DFT results

Task: estimate the RPBE result for Sn substituting for Nb in TaNbC2 (Pmma) (1 in 8) (remark: doubtful: it includes the strain energy of another functional's geometry).
Answer: energy of substitution 5.44 eV

Task: estimate the PET-OMat-S+D3(BJ) (machine-learned potential) result for monoclinic InScGa2Al2N6 (No. 8).
Answer: Hill-averaged shear modulus G_H 80.56 GPa, Young's modulus (Voigt–Reuss–Hill average) 207.8 GPa, highest zone-center phonon frequency of the computed cell 712.0 1/cm, ΔH_mix relative to InGa3Al2N6 (Cm) and InSc3Al2N6 (Cm) 12.21 meV per atom, ν_H 0.290 and longitudinal acoustic velocity (polycrystalline average) 7.403 km s⁻¹

Q: What does PBEsol give for Nb3CN2 (P-6m2)?
A: The DOS within ~0.4 eV of E_F is 0.390 states/eV per atom.

Q: What does MACE-MPA-0 (machine-learned potential) give for the B2 ZrRu (110) surface (No. 221) (18.3 Å thick film)?
A: The surface formation energy is 1.86 J m⁻².